Simulation summary

DFT-LDA predicts that TiTaMo4 (No. 216) has a calculated bandgap of 0.00 eV.

HSE gives MnAu3In (P21/m) a formation energy of -0.28 eV per atom.

v2-sregTM predicts that potassium carbodiimide (No. 139) has an electron effective mass of 0.71 m_0.

BEEF-vdW gives Mg2Ga2S5 (No. 164) a formation energy of -1.11 eV per atom.

vdW-DF predicts that TiNb3Co8 (No. 156) (remark: doubtful: it includes the strain energy of another functional's geometry) has a formation energy of -0.12 eV per atom.

r2SCAN+rVV10 predicts that vanadium ditelluride (No. 186) has a net spin moment of 0.45 μB per atom.

HSE predicts that Ni5Al4Ge (P4/mmm) has a formation energy of -0.61 eV per atom.

r²SCAN gives Ru2CoPt4Cu (No. 123) a net spin moment of 0.78 μB per atom.

r²SCAN predicts that Cr3Fe5 (Cmmm) (+2% biaxial strain in the (001) plane) (remark: doubtful) has a net spin moment of 0.97 μB per atom.

OFR2 predicts that rutile VO2 (P42/mnm) (-1.2% uniaxial strain along [110]) has a net spin moment of 0.33 μB per atom.

GGA-PBEsol predicts that Ga7As6Sb (R3m) (+2% biaxial strain in the (0001) plane) has a strain energy of 7.942 meV atom⁻¹ and an avg. in-plane stress (+ = tension) of 2.717 GPa.

rSCAN gives L10 AuAg a near-Fermi-level density of states (DOS, window half-width ≈ 0.2 eV) of 0.282 states/eV per atom and a Fermi-surface average of v_F of 12.89 10⁵ m/s.